Calculated properties

- NiRu (R-3m), (0001) biaxial strain, ε = +0.75%: DFT (PBE) out-of-plane strain ε_⊥ for the (0001) orientation -0.442 %